First-principles data

When In2O3: In2O3 with 2 Sn added and 3 In removed, in charge state −1, structure 5093fa is calculated with DFT (r2SCAN), the E − E$_{start}$ is -0.42 eV.
When Si: silicon with 1 C, 2 O and 1 H added, and 1 Si removed, structure 9dff39 is calculated with PBEsol, the E − E$_{start}$ is -1.19 eV.
We ran DFT (r2SCAN) on Al2O3: α-Al2O3 with 1 O and 4 H added, in charge state +2, structure fd9da9 and found that its E − E$_{start}$ is -2.27 eV.
When HfO2: monoclinic HfO2 with 1 Al and 1 N added, and 1 Hf and 2 O removed, in charge state −2, structure bda3d6 is calculated with PBEsol, the E − E$_{start}$ is -0.10 eV.
When AlN: AlN with 1 O and 2 Si added, and 2 Al removed, in charge state −2, structure 157a61 is calculated with PBEsol, the E − E$_{start}$ is -1.08 eV.
We ran PBEsol on MoS2: monolayer MoS2 with 2 O and 2 H added, and 2 S removed, structure de0bed and found that its E − E$_{start}$ is -0.89 eV.
When MgO: MgO with 1 C, 1 O and 3 H added, and 1 Mg removed, in charge state +1, structure fd019d is calculated with PBEsol, the E − E$_{start}$ is 0.02 eV.
When SiO2: α-quartz with 1 B, 2 O and 1 H added, structure e8d3cc is calculated with DFT (r2SCAN), the E − E$_{start}$ is -0.46 eV.
We ran PBEsol on SiC: 4H-SiC with 2 C, 1 F and 1 N added, in charge state +1, structure abe9fe and found that its E − E$_{start}$ is -5.75 eV.
We ran PBEsol on MoTe2: monolayer MoTe2 with 3 Mo added, structure 140e9d and found that its E − E$_{start}$ is -1.43 eV.
We ran PBEsol on TiN: the TiN(001) surface with 1 N, 1 O and 2 H added, structure cc9ded and found that its E − E$_{start}$ is -0.43 eV.
We ran PBEsol on the Ru(0001) surface with 4 added N (configuration 275669) and found that its E − E$_{start}$ is -2.96 eV.